Calculations on Ru replacing Fe in TiFeO$_4$ (I-4m2) (1 in 5) with PBEsol (remark: doubtful) yield a density of states within about 0.4 eV of the Fermi level of 0.453 states/eV per atom, a spin polarisation near the Fermi level of -51.32 %, a net spin moment of the cell of 11.93 μB and a largest spin moment on one atom of 2.707 μB.
With r²SCAN+rVV10, we obtain for a neutral vacant Zn site (5-fold site) in Sr$_2$Pd$_4$Zn$_3$Al (P-4m2) (30-atom cell) a density of states within about 0.4 eV of the Fermi level of 0.356 states/eV per atom.
With PBEsol, we obtain for Ti$_4$Ag$_4$Cu$_4$AlGa$_3$ (P-43m) a density of states within about 0.4 eV of the Fermi level of 0.566 states/eV per atom and an energy of mixing from TiAgCuAl and TiAgCuGa in the F-43m structure of 0.025 meV/atom.
Calculations on Ca3NiCu (P21/m) with PBEsol yield a density of states within about 0.4 eV of the Fermi level of 0.550 states/eV per atom.
With HSE06, we obtain for a neutral C interstitial in SrRu2BGe2 (P4/mmm) (24-atom cell) a density of states within about 0.4 eV of the Fermi level of 0.170 states/eV per atom.
With r²SCAN+SOC, we obtain for In replacing Mg in Mg$_4$LaY (F-43m) (1 in 32) a density of states within about 0.4 eV of the Fermi level of 0.920 states/eV per atom.
Calculations on 3R-NbS$_2$ with LDA yield a density of states within about 0.4 eV of the Fermi level of 0.727 states/eV per atom.
With PBEsol, we obtain for W$_2$Ru$_2$CoPdSi$_6$ (Fmm2) a density of states within about 0.4 eV of the Fermi level of 0.362 states/eV per atom and an energy of mixing from WRuCoSi3 and WRuPdSi3 in the Pmm2 structure of -9.581 meV/atom.